Calculations on a surface Ta atom (bonded to H and 5 N; 0.6 Å below the adsorbate-free surface's top heavy atom; one of 3 alike) beside intact adsorbed Si2H6 on distorted cubic TaN(100) without adsorbates (surface coverage 0.65 nm⁻²) with RPBE ΔSCF on r²SCAN+rVV10 geometries (remark: its lab check passed, but had no case like this; the thin slab distorts; the surface is metastable, as it has a lower form; the slab is probably too thin, so it may be 0.4 eV off; at best metastable, as a reacted form is lower) yield a core-level Ta 4f7/2 binding-energy shift (relative to the substrate's own line) of -0.27 eV.

Calculations on a Ta atom (bonded to 5 N, and to F of the surface) of intact adsorbed Ta(NMe2)5 on F-terminated Si(100)-(2×1) (one F per dimer atom) (surface coverage 0.85 nm⁻²) with r²SCAN ΔSCF on r²SCAN+rVV10 geometries (remark: not checked against measurements; at best metastable, as a reacted form is lower; less sure for a transition metal in a compound) yield a core-level Ta 4f7/2 binding-energy shift (relative to Ta bonded to 5 N in gaseous Ta(NMe2)5) of 1.45 eV, an initial-state part of the Ta 4f7/2 shift (relative to Ta bonded to 5 N in gaseous Ta(NMe2)5) of 2.49 eV and a final-state (screening) part of the Ta 4f7/2 shift (relative to Ta bonded to 5 N in gaseous Ta(NMe2)5) of -1.04 eV.

Calculations on a Ta atom (in C12H29N3Ta; bonded to 3 N, and to N of the surface) of the adsorbed product of the step Ta(NtBu)(NEt2)3 → Ta(NtBu)(NEt2)2* + NEt2* on bare TiN(100) (coverage 0.86 per nm²) with RPBE ΔSCF on r²SCAN+rVV10 geometries (remark: not checked against measurements; the product may have lower forms; less sure for a transition metal in a compound) yield a core-level Ta 4f7/2 binding-energy shift (relative to Ta bonded to 4 N in gaseous Ta(NtBu)(NEt2)3, after adding the adsorbate-free surface's work function) of -2.02 eV.

With HSE06 ΔSCF on r²SCAN+rVV10 geometries, we obtain for a Ta atom (bonded to 5 Cl, and to O of the surface) of intact adsorbed TaCl5 on clean monoclinic HfO2(-111) surface (surface coverage 0.76 nm⁻²) (remark: not checked against measurements; less sure for a transition metal in a compound) a core-level Ta 4f7/2 binding-energy shift (relative to Ta bonded to 5 Cl in gaseous TaCl5) of -1.68 eV.

Calculations on a Ta atom (bonded to 5 F, and to O of the surface) of intact adsorbed TaF5 on Ir(111), with a quarter layer of O in fcc hollows (2×2) (coverage 0.98 per nm²) with PBEsol ΔSCF on r²SCAN+rVV10 geometries (remark: not checked against measurements; a bond of the surface opens; less sure for a transition metal in a compound) yield a core-level Ta 4f7/2 binding-energy shift (relative to Ta bonded to 5 F in gaseous TaF5, after adding the adsorbate-free surface's work function) of -4.45 eV.

Calculations on a Ta atom (in Cl4Ta; bonded to 4 Cl, and to 4 Al of the surface) of the adsorbed product of the step TaCl5 → TaCl4* + Cl* on clean Al(111) surface (surface coverage 0.91 nm⁻²) with RPBE ΔSCF on r²SCAN+rVV10 geometries (remark: not checked against measurements; the product may have lower forms; less sure for a transition metal in a compound) yield a core-level Ta 4f7/2 binding-energy shift (relative to Ta bonded to 5 Cl in gaseous TaCl5, after adding the adsorbate-free surface's work function) of -5.67 eV.

With HSE06 ΔSCF on r²SCAN+rVV10 geometries, we obtain for a Ta atom (in C16H41N4Ta; bonded to 4 N, and to O of the surface) of reacted Ta(NtBu)(NEt2)3 (turned into C16H41N4Ta (with H2 from the slab, on O)) on amorphous Al2O3 with 7.2 OH per nm² (coverage 0.45 per nm²) (remark: not checked against measurements; one small patch, and a learned potential made the glass; the surface is metastable, as it has a lower form; other products may be lower; less sure for a transition metal in a compound) a core-level Ta 4f7/2 binding-energy shift (relative to Ta bonded to 4 N in gaseous Ta(NtBu)(NEt2)3) of 0.79 eV.